First-principles data

Calculations on Ni4LiCu (P2/m, monoclinic) with HISS (remark: doubtful) yield an enthalpy of mixing ΔH_mix from the P-3m1 end members Ni2Cu and Ni2Li of -110.3 meV/atom. With Stillinger-Weber (force field), we obtain for Zn5S3Te2 (C2) (-1.5% uniaxial strain along [010]) a lowest zone-center optical phonon frequency (negative if imaginary) of 105.0 cm-1. Calculations on Rh10SnPb (C2/m, monoclinic) (+2% uniaxial strain along [100]) with LDA yield an electronic DOS in a window of about ±0.4 eV centered on the Fermi energy of 1.209 states/eV per atom, a ΔE vs. the undeformed cell of 3.944 meV/atom and a uniaxial stress (tension positive) of 4.360 GPa. With PBEsol, we obtain for Zn6S5Se (Pmm2, orthorhombic) an atomic volume of 19.7 Å³ per atom. Calculations on Ba2HfS2Se2 (I4/mmm, tetragonal) (+2.4% biaxial strain in the (001) plane, other dimensions held) with PBEsol (remark: without LO-TO splitting) yield a highest-frequency Γ mode without LO–TO splitting of 306 cm-1. With PBEsol, we obtain for Al4AsSb3 (P-4m2) an average electron effective mass of 0.15 m0. Calculations on kesterite Cu2ZnGeS4 (I-4) (-3% biaxial strain in the (110) plane) with r²SCAN (remark: without LO-TO splitting) yield a highest-frequency Γ mode without LO–TO splitting of 391 cm-1. Calculations on InAlPAs (R3m) with r²SCAN yield an elastic constant C33 of 141.6 GPa, an elastic constant C44 of 34.04 GPa, a Voigt-Reuss-Hill Poisson ratio ν_VRH of 0.271, a theoretical Vickers hardness (Hv, empirical model) of 5.883 GPa, a longitudinal sound speed in the polycrystalline material of 5.408 km s⁻¹ and a polycrystalline transverse sound velocity of 3.030 km s⁻¹. Calculations on SrZnPt2Sn (I-4m2, tetragonal) with SCAN yield an atomic volume of 20.8 Å³ per atom. Calculations on ZrPtO4 (I41md) with PBEsol yield a Debye temperature ΘD from the average sound velocity of 442.9 K. Calculations on Ti3Si (Pm-3n, cubic) with r²SCAN yield a unit-cell parameter a of 4.985 Å, a density ρ of 4.603 g/cm3 and an avg. NN distance rNN of 2.566 Å. With r²SCAN, we obtain for CaCuP (P63/mmc, hexagonal) a K0 of 80 GPa. With PBEsol, we obtain for Ga3BP3As (Amm2, orthorhombic) (remark: without LO-TO splitting) a highest-frequency Γ mode without LO–TO splitting of 620 cm-1. Calculations on Pb4SnS3Se2 (Imm2, orthorhombic) with PET-OMAD-S (machine-learned potential) yield an atomic volume of 26.4 Å³ per atom. Calculations on Ga6AlAsSb6 (Imm2) (+0.5% uniaxial strain along [100]) with HSE06 yield an atomic volume of 28.1 Å³ per atom. Calculations on ordered W0.5Mo0.5C (Pmm2, orthorhombic) with MACE-MPA-0 (machine-learned potential) yield a formation enthalpy of -0.10 eV per atom.